First-principles data

crystal & space group & system & functional & result \\
\hline
Al1 Fe3 & I4/mmm & point defect Pb_Al, 1 in 8 & BEEF-vdW & near-Fermi-level density of states (DOS, window half-width ≈ 0.4 eV) 0.887 states/eV per atom; spin polarization near the Fermi level -40.31 %; total spin moment per cell 48.28 μB; maximum local spin moment 2.423 μB \\
C1 Hf1 W1 & P31m & - & r²SCAN+SOC & near-Fermi-level density of states (DOS, window half-width ≈ 0.4 eV) 0.409 states/eV per atom \\